First-principles data

XeF2 adsorbed on bare amorphous InGaZnO4, coverage 0.86 per nm², intact by r2SCAN+rVV10 (remark: one small patch, and a learned potential made the glass; at best metastable, as a reacted form is lower in r2SCAN+rVV10) => d_min(F_ads-In_surf) 2.38 Å, d_min(F_ads-Ga_surf) 2.12 Å, largest change in Xe–F bond distance upon adsorption 0.050 Å
HF adsorbed on fluorinated bixbyite In2O3(111), with 10.1 F per nm², coverage 0.56 per nm², intact by r2SCAN+rVV10 (remark: one of several forms of this termination) => d_min(F_ads-In_surf) 2.16 Å, shortest F-H···F hydrogen bond length, from the adsorbate's H to the acceptor 1.26 Å, largest change in F–H bond distance upon adsorption 0.138 Å